First-principles data

formula  space group  case  method  surface energy [J/m²]
Ti2Ga3  P4/m  (121) surface, ending in Ti2Ga3 over Ti2Ga3  r2SCAN  1.50